## a-InGaZnO (In:Ga:Zn = 5:1:6), nearest metal to an H on metal at an O vacancy holding one H (charge +1)
r2SCAN ΔSCF results
remark: not checked against measurements; a learned potential made the glass; without the cell's charged background, about 0.2 eV higher per unit of positive charge; some sites include a lasting rearrangement of the glass
Zn 2p BE shift vs. the defect-free film's Zn mean (average of 4 Zn sites): 0.24 eV
Zn 2p XPS binding-energy shift from the element's average in the defect-free film (lowest of 4 sites occupied by Zn): 0.07 eV
Zn 2p BE shift vs. the defect-free film's Zn mean (highest of 4 sites occupied by Zn): 0.39 eV

## dissociation of adsorbed BHCl2 into adsorbed BHCl and Cl on Mo(110)
harmonic transition-state theory on rev-vdW-DF2 results
remark: this method missed its lab check on barriers
log10(kf/s⁻¹) at 200 °C: 12.6
log10(kf/s⁻¹) at 300 °C: 12.7
log10(kf/s⁻¹) at 400 °C: 12.7
log₁₀(k_−1/s⁻¹), reverse step, per site with θ = 1 for each reacting adsorbate, T = 300 °C: 3.6
log10 γ at 300 °C, γ = reaction probability per gas-surface collision: 0.0

## the reaction CH2N* → HCN* + H* on Ru/Si-terminated CsCl-type RuSi(110)
harmonic transition-state theory on rev-vdW-DF2 results
remark: this method missed its lab check on barriers
log10(kf/s⁻¹) at 200 °C: -1.0
log10(kf/s⁻¹) at 300 °C: 1.5
log10(kf/s⁻¹) at 400 °C: 3.3
log₁₀(k_−1/s⁻¹), reverse step, per site with θ = 1 for each reacting adsorbate, T = 300 °C: 7.8

## Si(100)-(2×1) surface with every surface dimer terminated by one H per atom, etch step (*Si)SiCl3 + HCl(g) → *SiH + SiCl4(g) (HCl breaking the last Si-Si back bond; once the site has reacted with 2 HCl), cell area 1.18 nm²
r2SCAN+rVV10 results
remark: other bonds change too
ΔZPE of activation from the adsorbed state: -0.07 eV
change in zero-point energy from the separated reactants to the transition state: -0.05 eV
ZPVE correction to ΔE_rxn (separated products relative to separated reactants): 0.05 eV

## the reaction AlH(CH3)2I* + TaI4* → Ta(CH3)I4* + AlH(CH3)I* on Al-terminated Al3Ta(110)
rev-vdW-DF2 results
remark: this method missed its lab check; a lower path, on which other bonds change too, may exist; no saddle, as the path falls straight to the products
barrier along the proposed path, relative to the separately adsorbed reactants: 1.55 eV

## reaction acac* → CH3C(CH)O* + CH3CO* on Ir(211), acac: acetylacetonate
r2SCAN+rVV10//rev-vdW-DF2 results
remark: not checked against measurements
reaction energy for separately adsorbed reactants and products: -0.60 eV

## HfO2/SiO2/Si(001), interstitial H (charge -1; 2.2 Å into the amorphous SiO2 from the Si/SiO2 interface at the channel's upper face; nearest its centre are H at 0.0 Å, Si at 1.5 Å and O at 2.5 Å) in a stack
PBEsol on HSE06 geometries results
remark: atoms' shifts narrowly missed their lab check; one small model of the interface; includes a wider rearrangement of the stack
defect-induced initial-state Si 2p CLS of a single atom at 1.5 Å from the centre of the defect: -0.36 eV
defect-induced O 1s core-level binding energy shift (initial-state approximation, mean of 3 atoms at 2.5 Å from the defect centre): -0.05 eV
defect-induced initial-state O 1s CLS of a single atom at 2.6 Å from the centre of the defect: 0.00 eV
initial-state ΔBE(O 1s) due to the defect (single atom, lower ΔBE of 2 site types 3.1 Å from defect center): -0.06 eV
defect-induced O 1s core-level binding energy shift (initial-state approximation, single atom at 3.1 Å from the defect centre, higher-valued of 2 groups there): 0.05 eV
defect-induced initial-state O 1s CLS of a single atom at 3.2 Å from the centre of the defect: -0.13 eV

## B33 nickel titanium, r2SCAN-relaxed structure, a < c < b
LAK results
a-axis ρ₀λ figure of merit in the constant-mean-free-path approximation: 16.6 ×10⁻¹⁶ Ω m²
(ρ₀λ)_b, constant mean free path: 30.6 ×10⁻¹⁶ Ω m²
resistivity–mean free path product for transport along c, constant-λ approximation: 19.1 ×10⁻¹⁶ Ω m²
ρλ (constant λ, from direction-averaged σ): 20.7 ×10⁻¹⁶ Ω m²

## gas-phase reaction MoCl5 + Si(NH2)4 → Mo(NH2)Cl4 + SiCl(NH2)3, second reactant: a molecular model of an amino group; surface modeled: silicon nitride
PW6B95-D3(BJ)//ωB97X-D3(BJ) results
remark: not checked against measurements
ΔH of reaction at 298 K: -61.5 kJ/mol

## gas-phase reaction TiF3Cl → TiF3 + Cl
ωB97M(2)//PBE0-D3(BJ) results
bond dissociation enthalpy (BDE) at 298 K: 392.9 kJ/mol

## non-crystalline TiO2 with 4.1 surface OH groups per square nanometer, reaction [C5H7O2]* + Ru(tmm)(CO)3 → [C5H7O2]Ru(tmm)(CO)2* + CO (Ru(tmm)(CO)3 = tricarbonyl(trimethylenemethane)ruthenium) at a full inhibitor layer of acetylacetone (enol) (bound by Hacac + OH* → C5H7O2* + H2O; 2.0 per nm²), less one molecule per cell,, supercell area of 1.46 nm²
ωB97M-V//r2SCAN+rVV10 results
remark: not checked against measurements; an unconfirmed saddle; one patch of a glass that a learned potential made
transition-state energy relative to the separated reactants: 1.07 eV
activation energy from the adsorbed state: 1.92 eV

## one tin atom on free-standing monolayer 1H-MoS2 with one molybdenum vacancy
RPBE on r2SCAN+rVV10 geometries results
remark: not checked against measurements; leaving the opening costs more
energy barrier for passing through the monolayer from its lowest-energy site: 1.62 eV

## P21/c HfO2 co-doped with 12.5% La and 6.25% Ge on the cation sublattice, charge-compensated by vacancies on 3.12% of O sites, fully relaxed Hf26La4Ge2O62 supercell, one special quasi-random structure
r2SCAN+rVV10 results
remark: the monoclinic phase is strongly distorted
theoretical density: 9.323 g/cm³
ω_eff of the polar phonons: 307 cm-1

## hexagonal SiC (carborundum) in P63mc, hexagonal, single Shockley fault with Zhdanov notation (3,1) on (0001), 4H polytype, stacking in Zhdanov notation, counted towards the silicon face
LDA on r2SCAN geometries results
electron potential energy discontinuity at the fault, positive if higher on the cation-face side: -0.001 eV

## polar orthorhombic (Pca21) ZrO2 with Y on 12.5% of the cation sites and F on 6.25% of the anion sites, stress-free, one quasi-random Zr28Y4O60F4 cell, uniform polarization reversal with oxygen crossing the cation planes, through Pbcm
DFT (PBEsol) results
remark: the same calculation in r2SCAN+rVV10 missed its lab check; real films switch at far lower fields
ideal coercive field from the steepest point of the switching energy profile, forward: 14.4 MV/cm
intrinsic Ec from the steepest slope of the path (backward): 14.5 MV/cm

## F on O's site in amorphous In-Ga-Zn oxide (In:Ga:Zn = 4:1:1), at an O site originally bonded to In at 2.12 Å, In at 2.15 Å, In at 2.17 Å, In at 2.20 Å
DFT (r2SCAN) results
remark: a learned potential made the glass; not checked against measurements; one site in one model
V_O filling energy per ½F2 (charge 0 vacant, +1 occupied, εF at the CBM, negative if energy is released): -4.94 eV
V_O filling energy per ½F2 (charge +2 vacant, +1 occupied, εF at the CBM, negative if energy is released): -3.45 eV

## dissociative electron capture by gaseous GaCl2(OH2) to form the GaCl2⁻ anion and neutral H2O
PBE0-D3(BJ)//ωB97X-D3(BJ) results
remark: not checked against measurements
thermochemical onset at 0 K: -2.40 eV

## Cl* on Si-terminated NiSi2(111), Cl at its most stable site, 2.0 atoms/nm²
rev-vdW-DF2 results
maximum displacement of the host atoms: 0.03 Å
host deformation energy: 0.03 eV

## gaseous Bi(vinyl), name: vinylbismuth
ωB97M-V//ωB97X-D3(BJ) results
positive-ion energy change on relaxing from the neutral's geometry: -0.04 eV
negative-ion energy change on relaxing from the neutral's geometry: -0.04 eV

## gaseous Ir(hfac)(CO)2, name: dicarbonyl(hexafluoroacetylacetonato)iridium
ωB97M-V without VV10//ωB97X-D3(BJ) results
permanent dipole moment: 0.44 D

## bixbyite In2O3 in Ia-3, Ag on In's site, on the 24d site with 6 O neighbours at a mean 2.19 Å
hybrid DFT (HSE06) results
shortest Ag–O bond length, q = -1: 2.12 Å
displacement of Ag from the lattice site in charge state -1: 0.12 Å

## amorphous Al2O3 with 7.2 OH per nm², surface Al atom (bonded to 4 O, and to N of the adsorbate; 1.7 Å below the adsorbate-free surface's top heavy atom) beside intact adsorbed SiMe3(NMe2), coverage 0.90 per nm²
PBEsol ΔSCF on r2SCAN+rVV10 geometries results
remark: its lab check passed, but had no case like this; one small patch, and a learned potential made the glass; the surface is metastable, as it has a lower form; its calibration, in a metal, may not carry over
EB(Al 2p3/2) (adsorbate-free surface E_vac = 0, calibrated to one experimental line): 79.60 eV

## gas-phase dissociative ionization e⁻ + MeN=CH2 → CH3NCH⁺ + H + 2 e⁻, parent molecule: N-methylmethanimine
r2SCAN-D4//ωB97X-D3(BJ) results
thermochemical onset at 0 K: 10.39 eV

## interstitial C near the interface of SiO2 with the ±c faces of 4H-SiC, 1.0 Å into the amorphous SiO2 from interface 1, the Si face, (0001), of 4H-SiC against SiO2, bonded to 1 H + 1 O + 1 Si at charge +2, bonded to 1 O + 3 Si at charge -2
hybrid DFT (HSE06) results
remark: one site in one model; this method missed its lab check
Fermi contact term of the C-13 hyperfine interaction on the highest-spin-density atom, charge state -1: 49.9 MHz

## gas-phase dissociative ionization e⁻ + SnMe3(dmae) → SnMe2(dmae) + CH3⁺ + 2 e⁻, dmae: 2-dimethylaminoethoxo
ωB97M-V//ωB97X-D3(BJ) results
remark: not checked against measurements
thermochemical onset at 0 K: 12.56 eV

## the reaction CH3NH* → CH3N* + H* on Si/Ti-terminated C54-TiSi2(131) (axes a < b < c)
RPBE//rev-vdW-DF2 results
remark: not checked against measurements
reaction energy for separately adsorbed reactants and products: -0.27 eV

## pristine β-Si3N4(0001), C atom (in C2H3O; bonded to 3 H and C) of reacted acetic acid (split into C2H3O (on N and Si) and OH (on Si)), adsorbate coverage of 0.67 per nm²
PBEsol ΔSCF on r2SCAN+rVV10 geometries results
remark: its lab check passed, but had no case like this; the surface is metastable, as it has a lower form; other products may be lower
EB(C 1s) (adsorbate-free surface E_vac = 0, calibrated to one experimental line): 291.17 eV

## fluorite-type CoSi2 in Fm-3m, Zn on Co's site next to a vacancy of Co, in the lowest form on its migration path
DFT (r2SCAN) results
remark: not checked against measurements
P_min, lowest principal value of the elastic dipole tensor Pij (P > 0 for expansion): 1.9 eV
second-largest principal component of the elastic dipole tensor (positive if the defect expands the lattice): 3.8 eV
largest eigenvalue of the defect force-dipole tensor (positive when the defect expands the lattice): 4.2 eV

## the gas-phase reaction GeMe2F2 → GeMeF2 + Me
a collision-limit estimate on PBE0-D3(BJ) results
remark: not checked against measurements
common logarithm of an upper bound on the high-pressure-limit rate constant in s⁻¹ at 200 °C: -18.2
common logarithm of an upper bound on the high-pressure-limit rate constant in s⁻¹ at 300 °C: -11.8
common logarithm of an upper bound on the high-pressure-limit rate constant in s⁻¹ at 400 °C: -7.3

## wurtzite aluminium nitride in P63mc, hexagonal, interstitial hydrogen atom, q = -1, defect density 1×10²⁰ cm⁻³, without phonon-carrier scattering, orientational average
PBEsol (partly with r2SCAN force constants) + T-matrix and Boltzmann transport results
remark: the same calculation in r2SCAN missed its lab check on dopants that give free carriers; the defect's scattering is probably a little low
κph at 300 K for a 20 nm phonon-boundary scattering length: 32.1 W/(m K)
κph at 300 K for a 100 nm phonon-boundary scattering length: 78.9 W/(m K)
κph at 300 K for a 1000 nm phonon-boundary scattering length: 158 W/(m K)

## the gas-phase reaction [AlH2Et]2 → 2 AlH2Et
a collision-limit estimate on ωB97M(2)//PBE0-D3(BJ) results
remark: not checked against measurements
common logarithm of an upper bound on the high-pressure-limit rate constant in s⁻¹ at 200 °C: 3.8
common logarithm of an upper bound on the high-pressure-limit rate constant in s⁻¹ at 300 °C: 6.6
common logarithm of an upper bound on the high-pressure-limit rate constant in s⁻¹ at 400 °C: 8.6

## HCl-induced splitting of SiF3-OSiH3 (SiO2 model cluster) at its Si–O bond under aqueous conditions, with 3 extra water molecules treated explicitly, 1 mol L⁻¹ preassembled etchant, via an associative pathway
LC-ωPBE-D3(BJ)/SMD//B3LYP-D4 results
remark: this method missed its lab check
Gibbs energy of the third reaction intermediate (adduct) minus the summed Gibbs energies of the individual reactants at 25 °C: 44.3 kJ/mol
Gibbs free energy of TS4 (Si–O cleavage and H transfer) relative to the separated reactants at 25 °C: 76.5 kJ/mol
G_rel of the product complex (25 °C, reference: infinitely separated reactants): 50.4 kJ/mol